{"formula": "AlAuCa2", "sg": "No. 11", "xc": "r²SCAN", "density of states at the Fermi level with spin-orbit coupling [per eV per atom]": 0.72}
{"formula": "Ga8Pt3Ca3", "sg": "No. 12", "xc": "r²SCAN", "density of states at the Fermi level with spin-orbit coupling [per eV per atom]": 0.32}
{"formula": "CaIr2Ga2", "sg": "I4/mmm", "xc": "r²SCAN", "density of states at the Fermi level with spin-orbit coupling [per eV per atom]": 0.34}
{"formula": "Ga2ZnPt9", "sg": "No. 123", "xc": "r²SCAN", "density of states at the Fermi level with spin-orbit coupling [per eV per atom]": 0.76}
{"formula": "L12 Tl3Yb", "xc": "r²SCAN", "density of states at the Fermi level with spin-orbit coupling [per eV per atom]": 0.79}
{"formula": "Sc3Te", "sg": "No. 62", "xc": "r²SCAN", "density of states at the Fermi level with spin-orbit coupling [per eV per atom]": 0.39}
{"formula": "AlPt6Ti5", "sg": "No. 65", "xc": "r²SCAN", "density of states at the Fermi level with spin-orbit coupling [per eV per atom]": 0.57, "cohesive energy including spin-orbit coupling [eV/atom]": 5.79}
{"formula": "ZrAgAu", "sg": "Imm2", "xc": "r²SCAN", "density of states at the Fermi level with spin-orbit coupling [per eV per atom]": 0.50}
{"formula": "Au2AgMg4", "sg": "No. 166", "xc": "r²SCAN", "density of states at the Fermi level with spin-orbit coupling [per eV per atom]": 0.29}
{"formula": "Sn2Ga2Ag7Mg", "sg": "No. 65", "xc": "r²SCAN", "density of states at the Fermi level with spin-orbit coupling [per eV per atom]": 0.33}
{"formula": "InSnSb", "sg": "Cm", "xc": "r²SCAN+rVV10", "density of states at the Fermi level with spin-orbit coupling [per eV per atom]": 0.38}
{"formula": "PtEu2Si3", "sg": "No. 191", "xc": "r²SCAN", "density of states at the Fermi level with spin-orbit coupling [per eV per atom]": 1.10}
{"formula": "Ir12RuCo3", "sg": "No. 123", "xc": "r²SCAN", "density of states at the Fermi level with spin-orbit coupling [per eV per atom]": 0.82, "cohesive energy including spin-orbit coupling [eV/atom]": 6.04}
{"formula": "Mn5AgI12", "sg": "No. 12", "xc": "r²SCAN+U+rVV10", "density of states at the Fermi level with spin-orbit coupling [per eV per atom]": 0.35}
{"formula": "HgPdCe", "sg": "No. 189", "xc": "r²SCAN", "density of states at the Fermi level with spin-orbit coupling [per eV per atom]": 0.91}
{"formula": "Hf2GeC MAX phase", "xc": "r²SCAN", "density of states at the Fermi level with spin-orbit coupling [per eV per atom]": 0.35}
{"formula": "HgNiO", "sg": "Cmmm", "xc": "r²SCAN", "density of states at the Fermi level with spin-orbit coupling [per eV per atom]": 0.36}
{"formula": "Zn6CuPt5", "sg": "No. 65", "xc": "r²SCAN", "density of states at the Fermi level with spin-orbit coupling [per eV per atom]": 0.23, "cohesive energy including spin-orbit coupling [eV/atom]": 3.73}
{"formula": "vacancy-ordered double perovskite PdRb2I6", "xc": "r²SCAN+rVV10", "density of states at the Fermi level with spin-orbit coupling [per eV per atom]": 0.08}
{"formula": "Mn3Tl2S6", "sg": "No. 12", "xc": "r²SCAN", "density of states at the Fermi level with spin-orbit coupling [per eV per atom]": 0.37}
{"formula": "Zr2InTe4", "sg": "No. 10", "xc": "r²SCAN+rVV10", "density of states at the Fermi level with spin-orbit coupling [per eV per atom]": 0.41}
{"formula": "Al5IrRh4", "sg": "No. 123", "xc": "r²SCAN", "density of states at the Fermi level with spin-orbit coupling [per eV per atom]": 0.22, "cohesive energy including spin-orbit coupling [eV/atom]": 5.67}
{"formula": "La3SnC", "sg": "P-1", "xc": "r²SCAN", "density of states at the Fermi level with spin-orbit coupling [per eV per atom]": 0.66}
{"formula": "Ir4Sc5La", "sg": "No. 123", "xc": "r²SCAN", "density of states at the Fermi level with spin-orbit coupling [per eV per atom]": 0.32, "cohesive energy including spin-orbit coupling [eV/atom]": 5.83}
{"formula": "Ag2AlGeTe4", "sg": "Pmn21", "xc": "r²SCAN+rVV10", "density of states at the Fermi level with spin-orbit coupling [per eV per atom]": 0.22}
{"formula": "AuNiLa", "sg": "No. 14", "xc": "r²SCAN", "density of states at the Fermi level with spin-orbit coupling [per eV per atom]": 0.58}
{"formula": "CrW", "sg": "No. 74", "xc": "r²SCAN", "density of states at the Fermi level with spin-orbit coupling [per eV per atom]": 0.31, "cohesive energy including spin-orbit coupling [eV/atom]": 5.35}
{"formula": "CuPtScY", "sg": "No. 38", "xc": "r²SCAN", "density of states at the Fermi level with spin-orbit coupling [per eV per atom]": 0.65, "cohesive energy including spin-orbit coupling [eV/atom]": 5.06}
{"formula": "Mo4V5Ta", "sg": "No. 123", "xc": "r²SCAN", "density of states at the Fermi level with spin-orbit coupling [per eV per atom]": 0.94}
{"formula": "OsBaH9", "sg": "No. 194", "xc": "r²SCAN", "density of states at the Fermi level with spin-orbit coupling [per eV per atom]": 0.10}
{"formula": "Al4IrEuSi2", "sg": "No. 123", "xc": "r²SCAN", "density of states at the Fermi level with spin-orbit coupling [per eV per atom]": 0.27}
{"formula": "Ga2Pt3Pd2", "sg": "No. 12", "xc": "r²SCAN", "density of states at the Fermi level with spin-orbit coupling [per eV per atom]": 0.47}